r2SCAN meta-GGA gives Cs3Pb4F12 (No. 229) an average interband ε₂ between 800 and 2500 nm of 0.05. r2SCAN meta-GGA gives Sr2AuSn (No. 123) an EFG Vzz (Sr) of -3.84 ×10²¹ V/m², a (Vxx − Vyy)/Vzz at the Sr site of 0.61, an abs(CQ) for Sr of 28.3 MHz, a position of the highest-frequency peak in the strontium NQR spectrum of 4.58 MHz, an EFG Vzz (Sn) of 20.6 ×10²¹ V/m² and a (Vxx − Vyy)/Vzz at the Sn site of 0.00.